Simulation summary

## amorphous 2:3:1 indium-gallium-zinc oxide, O atom (neighbours Ga at 1.80 Å (which has 4 O), Ga at 1.98 Å (5 O), In at 2.16 Å (4 O); 3.56 Å from the defect) at an O vacancy (charge +1; the missing O was bonded to 1 In, 1 Ga and 1 Zn; nearest metals Ga at 1.7 Å, Zn at 2.0 Å, In at 2.1 Å, In at 3.2 Å and Zn at 3.5 Å)
LAK on r2SCAN geometries results
remark: not checked against measurements; a learned potential made the glass; this form is never the stable one in HSE06
¹⁷O a$_{iso}$: -31.8 MHz
¹⁷O hyperfine coupling A$_{xx}$ (smallest-magnitude principal value): -23.0 MHz
¹⁷O hyperfine principal value (intermediate in magnitude): -23.1 MHz
principal ¹⁷O hyperfine coupling constant of largest magnitude: -49.3 MHz

## amorphous indium zinc oxide with an atomic In:Zn ratio of 1:2, O atom (bonded to 1 In and 3 Zn at 1.94 to 2.26 Å), quenched structure 1, no defects
r2SCAN with semicore states results
remark: such values missed their lab check; a learned potential made the glass
oxygen-17 quadrupolar coupling C_Q: 3.08 MHz

## amorphous InGaZnO4 of low density (5.53 g/cm³), In atom (with a share of the trapped electrons; neighbours O at 2.07, 2.17, 2.25 and 2.40 Å; nearest metal In at 2.92 Å; 3.01 Å from the defect) at interstitial H (charge -1; as a hydroxyl; nearest metals In at 2.5 Å, In at 2.7 Å, Zn at 2.7 Å, In at 2.7 Å and In at 2.9 Å)
LAK ΔSCF on r2SCAN geometries results
remark: not checked against measurements; a learned potential made the glass; metals trap two of the electrons, and in HSE06 such forms are almost never as stable as charge +1; includes a lasting rearrangement of the glass; without the cell's charged background, about 0.2 eV higher per unit of positive charge
In 3d core-level binding energy shift relative to the In average in the defect-free film: -0.17 eV

## Mg-substituted anatase TiO$_{2}$ with 1 Mg on the Ti sublattice and 1 vacancy on the O sublattice per 16 f.u., most favorable arrangement found, no external stress
DFT-LDA results
remark: the same calculation in r2SCAN+rVV10 missed its lab check; these methods wrongly put other TiO2 phases below rutile
relative energy (rutile = 0): -10.9 meV per formula unit